Cs2NiCl5 (cesium nickel chloride) (I4mm)
functional: LDA
net spin moment: 0.1 μB per atom

Sn2Ge2AsO7 (Cm), far pair
functional: HSE06
calculated width of the largest electronic gap close to EF: 0.911 eV
calculated electronic gap between occupied and empty levels: 0.911 eV
total magnetic moment per cell: 2 Bohr magnetons
maximum site-projected spin moment: 0.482 Bohr magnetons

Ag-Cu compound Ag2Cu (P4/nmm)
functional: PBEsol
E_f: 0.0 eV atom⁻¹

Sc-Pt-Pd-Ga compound Sc2PtPdGa4, (010)-oriented film, about 8 Å thick (on the ordered crystal's own axes), with Sn for the outermost Ga
functional: HISS
work function φ: 4.2 eV

Sc-Zr-Rh compound Sc4ZrRh5 (P4/mmm), (101) face, 12.4 Å film
functional: r2SCAN
surface energy σ: 2.1 J m-2

Ti-Ta-Co-Al compound TiTaCo2Al2 (Pm)
functional: r2SCAN
calculated energy band gap: 0.0 eV

Sr2Cu4ZnSi3 (strontium copper zinc silicide) (C222)
functional: r2SCAN
lattice parameter a: 5.937 Å
lattice parameter b: 5.945 Å
lattice parameter c: 9.896 Å

MgRuNiGa (F-43m), (110) surface, 6.3 Å film
functional: HISS
remark: doubtful: it includes the strain energy of another functional's geometry
surface energy σ: 1.9 J m-2

Au4CuGa (Cmmm), (010) surface, 10.9 Å film
functional: PBEsol
surface energy σ: 1.0 J m-2

Cu2SiO3 (Cmc2_1), Ga dopant on a Si site, 1 in 6
functional: PBEsol
substitution energy E_sub: 3.2 eV

post-titanite CaGe2O5, Ni dopant on a Ge site (6-fold site), 1 in 8
functional: r2SCAN
substitution energy E_sub: 2.9 eV

Sc-Co-Al compound Sc3CoAl5 (Amm2), Ni dopant on a Co site, 1 in 4
functional: r2SCAN
substitution energy E_sub: -0.6 eV

Fe-Ga-Al compound Fe2GaAl (Pm-3m), neutral vacant Al site (site 2 of 2), 32-atom cell
functional: r2SCAN
mean outward NN displacement Δr around the defect: -0.294 Å
maximum atomic displacement in the host lattice: 0.298 Å

Ti2Ni2AlBi (I-42d), (110) surface, 10.3 Å film
functional: HSE06
remark: doubtful: it includes the strain energy of another functional's geometry
surface energy σ: 1.8 J m-2

Zr12In2BiSb (zirconium indium bismuth antimonide) (Fm-3)
functional: optB88-vdW
remark: doubtful: it includes the strain energy of another functional's geometry
energy relative to the composition-weighted average of Zr6InBi and Zr6InSb in their Pm-3 forms: -4.283 meV per atom

TiS2I2, two-dimensional structure
functional: optPBE-vdW
EA: 5.2 eV